First-principles data

gaseous Zn(SMe)⁺, singlet, cation of: (methanethiolato)zinc by ωB97X-D3(BJ) => Zn Hirshfeld charge 0.86 e, Hirshfeld charge on the methanethiolato ligand 0.14 e
the aqueous oxidation of the Si-Ge bond of Si(GeH3)F2-GeH3 (a cluster model of SiGe) by H2O2, 3 further explicit waters, etchant at 1 mol/L, multistep oxidation by PBE0-D3(BJ)/SMD//B3LYP-D4 (remark: this method missed its lab check; the change with temperature is unreliable; ωB97M-V's barriers for Ge and SiGe are far above those from measured etch rates) => base-10 logarithm of the per-bond Eyring rate in s⁻¹ at 80 °C and an etchant concentration of 1 mol L⁻¹ 2.4
amorphous InGaZnO4 generated with a cooling rate of 3 K/ps, Ga atom (neighbours O at 1.79, 1.85, 1.89 and 1.92 Å; nearest metal Zn at 2.82 Å; 4.07 Å from the defect) at an O vacancy holding one H (charge 0; as H on metal; the missing O was bonded to 1 In, 1 Ga and 1 Zn; nearest metals Zn at 1.7 Å, In at 2.0 Å, Ga at 2.4 Å, Ga at 3.4 Å and Ga at 3.6 Å) by LAK on r²SCAN geometries (remark: not checked against measurements; a learned potential made the glass; the isotropic part lacks core polarization; this form is never the stable one in HSE06) => isotropic hyperfine parameter for ⁶⁹Ga 41.6 MHz, ⁶⁹Ga principal HFCC (smallest in magnitude) 39.3 MHz, principal value of A(⁶⁹Ga) with the second-largest magnitude 39.6 MHz, largest-magnitude ⁶⁹Ga A-tensor principal component 45.8 MHz
gas-phase dissociation CoCl2(NHMe2)⁺ → CoCl2⁺ + HNMe2 by ωB97M-V//ωB97X-D3(BJ) (remark: not checked against measurements) => ΔE of dissociation at 0 K 2.99 eV
Ge(111), with one H on each top Ge atom, etch step (*Ge)SiHF2 + HCl(g) → *GeH + SiHClF2(g) (HCl breaking the last Si-Ge back bond), 1.25 nm² cell by transition-state theory on rev-vdW-DF2//r²SCAN+rVV10 (remark: r2SCAN+rVV10 missed its lab check on barriers) => common logarithm of the rate in s⁻¹ per empty site for crossing the barrier from the gas at 1 Torr and 25 °C -14.4, common logarithm of the rate in s⁻¹ per empty site for crossing the barrier from the gas at 1 Torr and 250 °C -7.3, common logarithm of the rate in s⁻¹ per empty site for crossing the barrier from the gas at 1 Torr and 600 °C -3.3, base-10 logarithm of the first-order rate constant in s⁻¹ for reaction of the adsorbed reactant at 25 °C -8.0, base-10 logarithm of the first-order rate constant in s⁻¹ for reaction of the adsorbed reactant at 250 °C 0.2
the reaction cyclo[CCCHCHCH]* → CHCHCHCC* on Mo(111) by harmonic transition-state theory on r²SCAN+rVV10//rev-vdW-DF2 (remark: the same calculation in rev-vdW-DF2 missed its lab check on barriers) => log₁₀ of the forward rate constant kf (s⁻¹) at 200 °C 4.4, log₁₀ of the forward rate constant kf (s⁻¹) at 300 °C 5.9, log₁₀ of the forward rate constant kf (s⁻¹) at 400 °C 7.1, log10 of the reverse rate coefficient in s⁻¹ at 300 °C 2.8
non-crystalline In–Ga–Zn oxide with [In]:[Ga]:[Zn] = 1:3:2, In atom (neighbours O at 1.96, 2.08, 2.10 and 2.14 Å; nearest metal Ga at 3.14 Å; 2.45 Å from the defect) at an O vacancy (charge +2; the missing O was bonded to 1 In, 1 Ga and 2 Zn; nearest metals In at 2.4 Å, Zn at 2.5 Å, Zn at 2.8 Å, Ga at 3.0 Å and Ga at 3.3 Å) by LAK ΔSCF on r²SCAN geometries (remark: not checked against measurements; a learned potential made the glass; without the cell's charged background, about 0.2 eV higher per unit of positive charge) => core-electron binding energy shift ΔCEBE of In 3d from the In mean in the defect-free film 0.22 eV
monoclinic HfO2 in P21/c, monoclinic, H_i–F_O, on the O site with 3 Hf neighbours at a mean 2.08 Å, net spin 1 μB at charge +1 and 0 μB at charge 0, in a metastable form at charge 0 by DD-r²SCAN (remark: one charge is never the lowest (negative U); a lower electronic state was found; such values missed their lab check) => E(q = +1, Req of q = 0) − E(q = +1, Req of q = +1) 0.84 eV, Huang–Rhys factor for lattice relaxation after the charge-state change 0 → +1, evaluated in charge state +1 23, effective phonon energy ħΩ in charge state +1, along the +1/0 configuration coordinate 29 meV, E(q = 0, Req of q = +1) − E(q = 0, Req of q = 0) 0.62 eV, Huang–Rhys factor for lattice relaxation after the charge-state change +1 → 0, evaluated in charge state 0 16, effective phonon energy ħΩ in charge state 0, along the +1/0 configuration coordinate 28 meV